| Compound | Space group | System | Method | Result |
|---|---|---|---|---|
| SiGe3S4 | C2 | - | rev-vdW-DF2 | cell volume per atom 25.8 Å³ per atom |
| Ta2WMo2Si3 | C2/c | titanium substitutional on tantalum (TiTa), 1 in every 8 substituted | optB88-vdW | near-Fermi-level density of states (DOS, window half-width ≈ 0.4 eV) 0.516 states/eV per atom |